Simulation summary

crystal & symmetry & case & theory & remark & result \\
\hline
zircon-type HfO$_4$Si & - & Ge at the Hf position (Ge$_\text{Hf}$) & r²SCAN with HSE06 band edges + a polaron self-interaction correction & the host's gap may be too narrow & (0/1+) thermodynamic transition level above the valence band edge 1.00 eV; (0/1+) thermodynamic transition level below the conduction band edge 6.24 eV \\
atom of chlorine replacing aluminum at the coincidence interface joining the (110) face of NiAl to the (0001) face of ruthenium & - & area per solute 0.93 nm², surface cell ratio 8:15, relative rotation 30°, residual Ru strain -0.2% / -2.2% & r2SCAN meta-GGA & not checked against measurements; an idealized interface, with no sites tried inside the Ru & lowest segregation energy, referenced to a substitutional site in bulk NiAl (negative values favour segregation) -0.82 eV \\
β-N$_4$Si$_3$ & - & interstitial C (C$_\text{i}$), most stable configuration of each charge state & HSE06 hybrid DFT & the supercell may bias an open shell's anisotropy; not checked against measurements & change in charged-state formation energy at E$_F$ = VBM, q = -1, hydrostatic ΔV/V = -1.5% 111 meV; change in charged-state formation energy at E$_F$ = VBM, q = -1, hydrostatic ΔV/V = +1.5% -114 meV; formation energy at -2% (001) biaxial strain relative to the unstrained crystal, charge state -1, Fermi level at the valence band maximum 58 meV; formation energy at +2% (001) biaxial strain relative to the unstrained crystal, charge state -1, Fermi level at the valence band maximum -82 meV; formation enthalpy change of the defect in charge state -1 with uniaxial loading along [100] to -1% strain, preferred orientation, Fermi energy at the valence-band edge -28 meV; formation enthalpy change of the defect in charge state -1 with uniaxial loading along [100] to +1% strain, preferred orientation, Fermi energy at the valence-band edge -44 meV \\
SiI$_3$OCH(CH$_3$)$_2$/TiSi$_2$(021) adsorption system (C49 phase, Si outermost layer, axes ordered a < c < b) & - & - & detailed balance with unit sticking on r²SCAN+rVV10//rev-vdW-DF2 & the same calculation in rev-vdW-DF2 missed its lab check on binding energies & log10 of the desorption rate constant in s⁻¹ at 200 °C 11.2; log10 of the desorption rate constant in s⁻¹ at 300 °C 12.3; log10 of the desorption rate constant in s⁻¹ at 400 °C 13.1 \\
dissociative electron capture by gaseous C$_2$F$_3$Br to give C$_2$F$_3$ + Br⁻ & - & parent molecule: bromotrifluoroethylene & r²SCAN-D4//ωB97X-D3(BJ) & not checked against measurements & thermodynamic threshold energy at 0 K 0.08 eV \\
isolated neutral H–In atom pair & - & lowest state found, referenced to the free atoms & scalar-relativistic r²SCAN & not checked against measurements & energy relative to the separated atoms at R = 0.25 Å 647.3 eV; energy relative to the separated atoms at R = 0.3 Å 440.1 eV; energy relative to the separated atoms at R = 0.35 Å 305.4 eV; energy relative to the separated atoms at R = 0.4 Å 215.6 eV; energy relative to the separated atoms at R = 0.45 Å 155.0 eV; energy relative to the separated atoms at R = 0.5 Å 113.6 eV \\
gaseous InF2Cl & - & name: chlorodifluoroindium & r²SCAN-D4//ωB97X-D3(BJ) & not checked against measurements & vertical ionization potential 12.12 eV; adiabatic IE 11.66 eV; EA_vert 1.34 eV; adiabatic EA 2.54 eV; negative-ion vertical detachment energy 3.52 eV \\
amorphous indium gallium zinc oxide with an atomic ratio of In:Ga:Zn = 1:2:1 & - & Ga atom (with a share of the trapped electrons; neighbours O at 1.87, 1.87 and 1.91 Å; nearest metal In at 2.67 Å; 1.76 Å from the defect) at an O vacancy (charge 0; the missing O was bonded to 1 In, 2 Ga and 1 Zn; nearest metals In at 1.4 Å, Ga at 1.8 Å, Zn at 2.5 Å, Ga at 2.5 Å and Ga at 3.5 Å) & r2SCAN meta-GGA & not checked against measurements; a learned potential made the glass; with the core hole its sign may differ & initial-state Ga 1s binding energy relative to the average for gallium in the defect-free film 0.12 eV; defect-induced initial-state shift in the Ga 1s binding energy of the same atom 0.21 eV \\
cubic diamond (C) & - & Ba on a lattice site (Ba$_\text{C}$) & r2SCAN meta-GGA & the spin is unsure & Ba site-projected magnetic moment inside the PAW augmentation sphere, defect charge +1 0.09 μB; Ba site-projected magnetic moment inside the PAW augmentation sphere, defect charge -1 0.10 μB \\
otherwise H-covered Si(110) & - & reaction Si2H6(g) → Si2H5* + H* (dissociative adsorption) at two bonded surface atoms (bare Ge and bare Ge), 1.25 nm² cell & transition-state theory on HSE06-D3(BJ)//r²SCAN+rVV10 with a ωB97M-V cluster correction & r2SCAN+rVV10 missed its lab check on barriers & lg(r/s⁻¹) per free surface site, gas → TS, 1 Torr, 400 °C -0.7; lg(r/s⁻¹) per free surface site, gas → TS, 1 Torr, 600 °C -0.1; lg(r/s⁻¹) per free surface site, gas → TS, 1 Torr, 800 °C 0.3; lg(r/s⁻¹) per free surface site, gas → TS, 1 Torr, 1000 °C 0.7; log10 of the rate coefficient in s⁻¹ for crossing the barrier out of the adsorbed state at 400 °C 6.3; log10 of the rate coefficient in s⁻¹ for crossing the barrier out of the adsorbed state at 600 °C 7.6 \\
the gas-phase reaction YCp2(NiPr2) → YCp2 + NiPr2 & - & - & a collision-limit estimate on CCSD(T)//PBE0-D3(BJ) & not checked against measurements; the program warned about an electronic state & log10 of an upper bound on the high-pressure rate constant in s⁻¹ at 200 °C -19.2; log10 of an upper bound on the high-pressure rate constant in s⁻¹ at 300 °C -12.2; log10 of an upper bound on the high-pressure rate constant in s⁻¹ at 400 °C -7.3 \\
Ni3Al & Pm-3m & H trapped at a vacancy of Ni & RPBE on rescaled r²SCAN geometries & not checked against measurements; run without spin, though r2SCAN would give the crystal moments & base-10 logarithm of the number of vacancies per host atom needed to bind half of the hydrogen atoms at 100 °C -3.8; base-10 logarithm of the number of vacancies per host atom needed to bind half of the hydrogen atoms at 400 °C -2.5; base-10 logarithm of the number of vacancies per host atom needed to bind half of the hydrogen atoms at 800 °C -1.9 \\
O vacancy with added Cl near the interface of orthorhombic Hf0.5Zr0.5O2(100) on amorphous SiO2 & - & in o-Hf$_{0.5}$Zr$_{0.5}$O$_2$, 0.3 Å away from interface 1 & TASK & one site in one model; includes a wider rearrangement of the stack; the same calculation in HSE06 missed its lab check & position of the +3/+1 level above the valence-band top of orthorhombic Hf$_{0.5}$Zr$_{0.5}$O$_2$ 0.13 eV; position of the +1/-1 level above the valence-band top of orthorhombic Hf$_{0.5}$Zr$_{0.5}$O$_2$ 4.22 eV \\
($\bar{1}$21) twin boundary in m-ZrO$_2$ & - & - & HSE06 hybrid DFT & not checked against measurements; a lower structure may exist & E$_{GB}$ 1.555 J m⁻² \\
rutile MgF2 & P42/mnm & interstitial P & G0W0 from r²SCAN + r²SCAN relaxation energies & a lower state may be missing; an unsure finite-size correction; a charge may not be stable; the host's gap may be too narrow; not converged with the cell's size; not checked against measurements & (3−/2−) thermodynamic transition level above the valence band edge 10.30 eV \\
reaction WOCl$_4$* + Si* → WOCl$_3$* + SiCl* on Si-terminated tetragonal WSi$_2$(112) & - & - & harmonic transition-state theory on rev-vdW-DF2 & this method missed its lab check on barriers; the saddle has no imaginary mode on a rigid slab; the barrier may be far too high, as the path may not begin at the reactant's lowest pose & log10(k$_f$/s⁻¹) at 200 °C, per site at unit coverages 7.1; log10(k$_f$/s⁻¹) at 300 °C, per site at unit coverages 8.0; log10(k$_f$/s⁻¹) at 400 °C, per site at unit coverages 8.6 \\
AuCu3-type LaTl$_3$ & - & r²SCAN geometry & r²SCAN with spin–orbit coupling & - & ⟨v$_F$⟩ 6.56 ×10⁵ m/s \\
AuCu3-type In$_3$Sc & - & r²SCAN geometry & r²SCAN with spin–orbit coupling + Boltzmann transport with a constant mean free path & not checked against measurements & transverse orbital magnetoresistance Δρ/ρ at Bλ = 100 T nm (averaged over three axes) 1.5 %; transverse orbital magnetoresistance Δρ/ρ at Bλ = 1000 T nm (averaged over three axes) 37 %; longitudinal orbital magnetoresistance Δρ/ρ at Bℓ = 100 T nm, averaged over three axes 1.1 %; longitudinal orbital magnetoresistance Δρ/ρ at Bℓ = 1000 T nm, averaged over three axes 21 % \\
CsCl-type MgPd & No. 221 & r²SCAN geometry & HSE06 hybrid DFT & the lattice has imaginary phonons at 295 K in one or more functionals & ⟨v$_F$⟩ 11.4 ×10⁵ m/s \\
the gas-phase dissociation TiEtCl3⁻ → TiCl3 + C2H5⁻ & - & - & ωB97M-V//ωB97X-D3(BJ) & not checked against measurements & 0 K dissociation energy 4.62 eV \\
amorphous indium gallium zinc oxide with an atomic ratio of In:Ga:Zn = 5:1:6 & - & In atom (with a share of the trapped electrons; neighbours O at 2.08, 2.16 and 2.19 Å; H at 2.24 Å; nearest metal Zn at 2.56 Å; 1.97 Å from the defect) at an O vacancy holding one H (charge -1; as H on metal; the missing O was bonded to 2 In and 2 Zn; nearest metals Zn at 1.8 Å, In at 2.0 Å, Zn at 2.3 Å, In at 2.7 Å and In at 3.7 Å) & HSE06 on r²SCAN geometries & such values missed their lab check, which had only other elements; a learned potential made the glass; it may ionize in a larger cell; metals trap two of the electrons, and in HSE06 such forms are almost never as stable as charge +1 & ¹¹⁵In C_Q 272 MHz; EFG tensor asymmetry 0.85 \\
an N vacancy near the interface of Si3N4 on the polar faces of GaN & - & 3.3 Å into the GaN from interface 2, the N face, (000-1), of GaN against Si3N4, at a site bonded to 4 Ga & HSE06 hybrid DFT & one site in one model; shallow levels aren't counted & charge state with minimum formation energy at the GaN VBM 3 e; q (E$_F$ at GaN CBM) -1 e \\
H interstitial in amorphous In-Ga-Zn-O (In:Ga:Zn = 2:1:3) & - & simulation cell of 162 atoms, sample ID 6, Fermi level at the conduction band bottom, energies vs. ½H$_2$ & HISS & a learned potential made the glass; not checked against measurements & ΔE$_f$ of the most stable configuration among the sites, q = +1 -1.15 eV; most-stable-site formation energy (charge -1, only hydridic H counted at -1) 0.56 eV \\
gaseous tris(acetylacetonato)aluminium (Al(acac)3) & - & C atom (bonded to O and 2 C; one of 6 alike), molecule in vacuo & RPBE ΔSCF on r²SCAN+rVV10 geometries & its lab check passed, but lacked some of these elements & C 1s XPS binding energy on the vacuum scale with single-line experimental calibration 291.86 eV; C 1s chemical shift referenced to the carbon atom bonded to 4 H in the free CH$_4$ molecule 1.02 eV \\